amorphous HfO2 with 6.7 OH per nm², reaction HfCl4 → HfCl4* (between the inhibitors) at a full inhibitor layer of pinacolborane (bound by HBpin + H* → BC6H12O2* + H2; 3.3 per nm²), less one molecule per cell,, 1.19 nm² cell, gas at 10 Pa by transition-state theory on ωB97M-V//r²SCAN+rVV10 (remark: not checked against measurements; from a constrained structure, not a true saddle; one patch of a glass that a learned potential made; the product can fall back, so it assumes a further step that takes 1 s; the top may be a constrained point on the way into the layer; with estimated vibrations) → log10 of net reaction events per site per second at 150 °C, disregarding competing reactions 4.2, log10 of net reaction events per site per second at 250 °C, disregarding competing reactions 4.1, log10 of net reaction events per site per second at 350 °C, disregarding competing reactions 3.0
OH-covered wurtzite CoO(0001) (5.7 bridging OH/nm²) as a model for the native oxide on Co, reaction MoO2Cl2 → MoO2Cl* + Cl* at a full inhibitor layer of butanethiol (bound by BuSH + OH* → C4H9S* + H2O; 5.7 per nm²), less one molecule per cell,, 1.40 nm² periodic slab, gas held at 10 Pa by transition-state theory on r²SCAN+rVV10 (remark: not checked against measurements; a product has no bond to the surface, and might desorb; a surface atom is drawn up, over an unknown barrier; from a constrained structure, not a true saddle; the product can fall back, so it assumes a further step that takes 1 s; the top may be a constrained point on the way into the layer; with estimated vibrations) → log10 of net reaction events per site per second at 250 °C, disregarding competing reactions -3.8, log10 of net reaction events per site per second at 400 °C, disregarding competing reactions -5.8, log10 of net reaction events per site per second at 550 °C, disregarding competing reactions -7.1
hydroxylated m-ZrO₂(1̄11) surface (4.5 bridging OH/nm²), reaction Ru(acac)3 → Ru(acac)2* + acac* (Ru(acac)3 = tris(acetylacetonato)ruthenium), 1.33 nm² periodic slab, gas held at 10 Pa by transition-state theory on optB88-vdW//r²SCAN+rVV10 (remark: r2SCAN+rVV10 missed its lab check on sticking probabilities; a lower, reacted state exists; the product can fall back, so it assumes a further step that takes 1 s; with estimated vibrations) → log10 of net reaction events per site per second at 150 °C, disregarding competing reactions 1.1, log10 of net reaction events per site per second at 250 °C, disregarding competing reactions -0.1, log10 of net reaction events per site per second at 350 °C, disregarding competing reactions -2.6, log10 of net reaction events per site per second at 450 °C, disregarding competing reactions -4.8
bare (111) face of copper, reaction HfCl4 → HfCl3* + Cl* at a full inhibitor layer of 1,3-diisopropylimidazol-2-ylidene (bound by IiPr → IiPr*; 1.3 per nm²), 1.48 nm² periodic slab, gas held at 10 Pa by transition-state theory on rev-vdW-DF2//r²SCAN+rVV10 (remark: not checked against measurements; from a constrained structure, not a true saddle; the product can fall back, so it assumes a further step that takes 1 s; the top may be a constrained point on the way into the layer; with estimated vibrations) → log10 of net reaction events per site per second at 150 °C, disregarding competing reactions -5.8, log10 of net reaction events per site per second at 250 °C, disregarding competing reactions -7.0, log10 of net reaction events per site per second at 350 °C, disregarding competing reactions -7.8
clean (100)-oriented TiN surface, reaction [C4H9S]* + Ru(acac)2(CO)2 → [C4H9S]Ru(acac)2(CO)* + CO (Ru(acac)2(CO)2 = bis(acetylacetonato)dicarbonylruthenium) at a full inhibitor layer of butanethiol (bound by BuSH → C4H9S* + ½ H2; 5.6 per nm²), less one molecule per cell,, 1.78 nm² periodic slab, gas held at 10 Pa by transition-state theory on optB88-vdW//r²SCAN+rVV10 (remark: not checked against measurements; a higher saddle may lie on the way; a structure isn't fully relaxed; from a constrained structure, not a true saddle; its electronic state is in doubt; the products lie above the transition state; the reference layer relaxed to a lower form; with estimated vibrations) → log10 of net reaction events per site per second at 150 °C, disregarding competing reactions -36.6, log10 of net reaction events per site per second at 250 °C, disregarding competing reactions -29.8, log10 of net reaction events per site per second at 350 °C, disregarding competing reactions -25.2
bare (111) face of platinum, reaction Ru(acac)3 → C15H20O6Ru* + H* (by C-H scission; Ru(acac)3 = tris(acetylacetonato)ruthenium), 1.67 nm² periodic slab, gas held at 10 Pa by transition-state theory on rev-vdW-DF2//r²SCAN+rVV10 (remark: this method missed its lab check on sticking probabilities; assumes that the H is carried off; its electronic state is in doubt; the adsorbed molecule has a nearly broken bond) → log10 of net reaction events per site per second at 150 °C, disregarding competing reactions -1.6, log10 of net reaction events per site per second at 250 °C, disregarding competing reactions 1.0, log10 of net reaction events per site per second at 350 °C, disregarding competing reactions 2.6, log10 of net reaction events per site per second at 450 °C, disregarding competing reactions 1.9
amorphous Si3N4 with 4.3 NH2 and 4.3 NH per nm², reaction APTES → SiC9H23NO3* (in which the surface's N-Si bond parts; APTES = (3-aminopropyl)triethoxysilane), 1.16 nm² cell, gas at 10 Pa by transition-state theory on r²SCAN+rVV10 (remark: this method missed its lab check on sticking probabilities; crowded by its periodic images; its edge-sharing tetrahedra may be unusually reactive; one patch of a glass that a learned potential made; other bonds change too; the product can fall back, so it assumes a further step that takes 1 s; the slab has a lower form) → log10 of net reaction events per site per second at 450 °C, disregarding competing reactions -5.4
clean (110)-oriented NiAl surface, reaction Hf(NMe2)4 → Hf(NMe2)3* + NMe2* (Hf(NMe2)4 = tetrakis(dimethylamido)hafnium) at a full inhibitor layer of butanethiol (bound by BuSH → C4H9S* + ½ H2; 6.5 per nm²), 0.92 nm² periodic slab, gas held at 10 Pa by transition-state theory on optB88-vdW//r²SCAN+rVV10 (remark: not checked against measurements; a product has no bond to the surface, and might desorb; a surface atom is drawn up, over an unknown barrier; an inhibitor lifts off the surface, over an unknown barrier; an unconfirmed saddle; crowded by its periodic images; includes a rearrangement of the surface; the product can fall back, so it assumes a further step that takes 1 s; with estimated vibrations) → log10 of net reaction events per site per second at 150 °C, disregarding competing reactions -27.1, log10 of net reaction events per site per second at 250 °C, disregarding competing reactions -25.7, log10 of net reaction events per site per second at 350 °C, disregarding competing reactions -24.7
bare (0001) face of cobalt, reaction Mo(PhEt)2 → Mo(PhEt)* + PhEt* (Mo(PhEt)2 = bis(ethylbenzene)molybdenum), 1.47 nm² periodic slab, gas held at 10 Pa by transition-state theory on optB88-vdW//r²SCAN+rVV10 (remark: r2SCAN+rVV10 missed its lab check on sticking probabilities; a structure isn't fully relaxed; crowded by its periodic images; from a constrained structure, not a true saddle; the adsorbed molecule has a nearly broken bond; with estimated vibrations) → log10 of net reaction events per site per second at 150 °C, disregarding competing reactions 4.2, log10 of net reaction events per site per second at 250 °C, disregarding competing reactions 4.1, log10 of net reaction events per site per second at 350 °C, disregarding competing reactions 4.1, log10 of net reaction events per site per second at 450 °C, disregarding competing reactions 4.0
clean (111) face of CoSi₂ exposing a Si-Co-Si triple layer, reaction [C6H5N]H* + MoO2Cl2 → [C6H5N]MoOCl2(OH)* at a full inhibitor layer of aniline (bound by aniline → C6H6N* + H*; 3.6 per nm²), 1.10 nm² periodic slab, gas held at 10 Pa by transition-state theory on r²SCAN+rVV10 (remark: not checked against measurements; an unconfirmed saddle; the product can fall back, so it assumes a further step that takes 1 s; with estimated vibrations) → log10 of net reaction events per site per second at 250 °C, disregarding competing reactions -8.2, log10 of net reaction events per site per second at 400 °C, disregarding competing reactions -9.7, log10 of net reaction events per site per second at 550 °C, disregarding competing reactions -10.6
amorphous WO3 with 4.1 OH per nm² (a model of tungsten's native oxide), carrying the product of O-H* + RuCpEt(CO)2 → O-Ru(C5H5)(CO)2* + C2H6, reaction Ru(C5H5)(CO)2* + H2 → RuH(C5H5)(CO)2* + H* (with that H on an atom that held the fragment, and then RuC7H6O2 leaves to the gas), 1.46 nm² cell, gas at 10 Pa by transition-state theory on optB88-vdW//r²SCAN+rVV10 (remark: not checked against measurements; an upper limit; one patch of a glass that a learned potential made; the precursor's own reaction is doubtful) → log10 of net reaction events per site per second at 150 °C, disregarding competing reactions -9.1, log10 of net reaction events per site per second at 250 °C, disregarding competing reactions -6.6, log10 of net reaction events per site per second at 350 °C, disregarding competing reactions -4.9, log10 of net reaction events per site per second at 450 °C, disregarding competing reactions -3.7
bare (110) face of molybdenum, reaction Hf(MeCp)2Me2 → Hf(MeCp)Me2* + MeCp* (Hf(MeCp)2Me2 = dimethylbis(methylcyclopentadienyl)hafnium), 1.12 nm² periodic slab, gas held at 10 Pa by transition-state theory on rev-vdW-DF2//r²SCAN+rVV10 (remark: this method missed its lab check on sticking probabilities; a higher saddle may lie on the way; crowded by its periodic images; the adsorbed molecule has a nearly broken bond; the saddle covers only part of the step; the saddle may be that of another motion; with estimated vibrations) → log10 of net reaction events per site per second at 150 °C, disregarding competing reactions 4.1, log10 of net reaction events per site per second at 250 °C, disregarding competing reactions 4.1, log10 of net reaction events per site per second at 350 °C, disregarding competing reactions 4.0, log10 of net reaction events per site per second at 450 °C, disregarding competing reactions 4.0
amorphous SiO₂ with 4.1×10¹⁴ OH/cm², reaction O-H* + Ru(EtCp)2 → O-Ru(EtCp)* + EtCpH (Ru(EtCp)2 = bis(ethylcyclopentadienyl)ruthenium) at a full inhibitor layer of phenylphosphonic acid (bound by PhPO3H2 + OH* → PC6H6O3* + H2O; 3.4 per nm²), 1.45 nm² periodic slab, gas held at 10 Pa by transition-state theory on HSE06-D3(BJ)//r²SCAN+rVV10 (remark: not checked against measurements; a structure isn't fully relaxed; from a constrained structure, not a true saddle; one patch of a glass that a learned potential made; the final products' energy is unknown; the slab has a lower form; with estimated vibrations) → log10 of net reaction events per site per second at 150 °C, disregarding competing reactions -118.3, log10 of net reaction events per site per second at 250 °C, disregarding competing reactions -96.4, log10 of net reaction events per site per second at 350 °C, disregarding competing reactions -81.4
amorphous Al₂O₃ with 7.2×10¹⁴ OH/cm², reaction O-H* + WCl5 → O-WCl4* + HCl at a full inhibitor layer of bis(dimethylamino)dimethylsilane (bound by SiMe2(NMe2)2 + H* → SiC4H12N* + C2H7N; 1.8 per nm²), 1.11 nm² periodic slab, gas held at 10 Pa by transition-state theory on rev-vdW-DF2//r²SCAN+rVV10 (remark: not checked against measurements; from a constrained structure, not a true saddle; one patch of a glass that a learned potential made; the slab has a lower form; the top may be a constrained point on the way into the layer; with estimated vibrations) → log10 of net reaction events per site per second at 250 °C, disregarding competing reactions -0.2, log10 of net reaction events per site per second at 400 °C, disregarding competing reactions -0.4, log10 of net reaction events per site per second at 550 °C, disregarding competing reactions -0.4
bare (110) face of tungsten, reaction MoO2Br2 → MoO2Br* + Br* at a full inhibitor layer of (dimethylamino)trimethylsilane (bound by SiMe3(NMe2) → SiC5H14N* + ½ H2; 2.0 per nm²), less one molecule per cell,, 1.48 nm² periodic slab, gas held at 10 Pa by transition-state theory on optB88-vdW//r²SCAN+rVV10 (remark: not checked against measurements; with estimated vibrations) → log10 of net reaction events per site per second at 250 °C, disregarding competing reactions 3.6, log10 of net reaction events per site per second at 400 °C, disregarding competing reactions 3.0, log10 of net reaction events per site per second at 550 °C, disregarding competing reactions 2.6
O-MoOCl₃*-bearing amorphous TiO₂ surface with 4.1 OH per nm², made by O-H* + MoOCl₄ → O-MoOCl₃* + HCl, reaction MoOCl3* + H2 → MoHCl3(OH)*, 1.46 nm² periodic slab, gas held at 10 Pa by transition-state theory on rev-vdW-DF2//r²SCAN+rVV10 (remark: not checked against measurements; one patch of a glass that a learned potential made; the product can fall back, so it assumes a further step that takes 1 s; with estimated vibrations) → log10 of net reaction events per site per second at 150 °C, disregarding competing reactions -18.8, log10 of net reaction events per site per second at 250 °C, disregarding competing reactions -17.2, log10 of net reaction events per site per second at 350 °C, disregarding competing reactions -16.1, log10 of net reaction events per site per second at 450 °C, disregarding competing reactions -15.2
bare (0001) face of ruthenium, reaction Ru(tmm)(CO)3 → C7H5O3Ru* + H* (by C-H scission; Ru(tmm)(CO)3 = tricarbonyl(trimethylenemethane)ruthenium) at a full inhibitor layer of CF3C2H4SH (bound by CF3C2H4SH → C3H4SF3* + ½ H2; 5.7 per nm²), 1.57 nm² periodic slab, gas held at 10 Pa by transition-state theory on r²SCAN+rVV10 (remark: not checked against measurements; a surface atom is drawn up, over an unknown barrier; from a constrained structure, not a true saddle; the final products' energy is unknown; with estimated vibrations) → log10 of net reaction events per site per second at 150 °C, disregarding competing reactions -84.3, log10 of net reaction events per site per second at 250 °C, disregarding competing reactions -68.4, log10 of net reaction events per site per second at 350 °C, disregarding competing reactions -57.6
Si(100)-(2×1) surface with one NH₂ and one H per dimer and all NH₂ groups aligned on one side of the row, reaction N-H* + Ru(tmm)(CO)3 → N-Ru(CO)3(tmm·H)* (Ru(tmm)(CO)3 = tricarbonyl(trimethylenemethane)ruthenium), 1.18 nm² periodic slab, gas held at 10 Pa by transition-state theory on rev-vdW-DF2//r²SCAN+rVV10 (remark: this method missed its lab check on sticking probabilities; the product can fall back, so it assumes a further step that takes 1 s; the saddle may be that of another motion; with estimated vibrations) → log10 of net reaction events per site per second at 150 °C, disregarding competing reactions -15.5, log10 of net reaction events per site per second at 250 °C, disregarding competing reactions -15.3, log10 of net reaction events per site per second at 350 °C, disregarding competing reactions -15.2, log10 of net reaction events per site per second at 450 °C, disregarding competing reactions -15.0
amorphous MoO₃ with an OH density of 4.1 nm⁻², as a model of native Mo oxide, reaction Ru(tmm)(CO)3 → Ru(tmm)(CO)2* + CO (Ru(tmm)(CO)3 = tricarbonyl(trimethylenemethane)ruthenium) at a full inhibitor layer of bis(dimethylamino)dimethylsilane (bound by SiMe2(NMe2)2 + H* → SiC4H12N* + C2H7N; 2.0 per nm²), 1.46 nm² periodic slab, gas held at 10 Pa by transition-state theory on optB88-vdW//r²SCAN+rVV10 (remark: not checked against measurements; a structure isn't fully relaxed; from a constrained structure, not a true saddle; one patch of a glass that a learned potential made; with estimated vibrations) → log10 of net reaction events per site per second at 150 °C, disregarding competing reactions -13.5, log10 of net reaction events per site per second at 250 °C, disregarding competing reactions -10.9, log10 of net reaction events per site per second at 350 °C, disregarding competing reactions -9.0
bare (111) face of rhodium, reaction MoF6 → MoF5* + F*, 0.99 nm² periodic slab, gas held at 10 Pa by transition-state theory on r²SCAN+rVV10 (remark: this method missed its lab check on sticking probabilities; r2SCAN+rVV10's magnetism here may be an artefact; the product can fall back, so it assumes a further step that takes 1 s) → log10 of net reaction events per site per second at 150 °C, disregarding competing reactions -2.2, log10 of net reaction events per site per second at 250 °C, disregarding competing reactions -2.0, log10 of net reaction events per site per second at 350 °C, disregarding competing reactions -1.8, log10 of net reaction events per site per second at 450 °C, disregarding competing reactions -2.6
pristine cubic TaN(100), distorted, reaction MoO2(acac)2 → C10H13MoO6* + H* (by C-H scission, with the H going to the surface's N; MoO2(acac)2 = bis(acetylacetonato)dioxomolybdenum), 1.54 nm² periodic slab, gas held at 10 Pa by transition-state theory on r²SCAN+rVV10 (remark: this method missed its lab check on sticking probabilities; a structure isn't fully relaxed; crowded by its periodic images; other bonds change too; the adsorbed molecule has a nearly broken bond; the ideal slab's distortion is peculiar to this cell; the product can fall back, so it assumes a further step that takes 1 s; with estimated vibrations) → log10 of net reaction events per site per second at 150 °C, disregarding competing reactions -2.7, log10 of net reaction events per site per second at 250 °C, disregarding competing reactions -2.4, log10 of net reaction events per site per second at 350 °C, disregarding competing reactions -2.1, log10 of net reaction events per site per second at 450 °C, disregarding competing reactions -1.9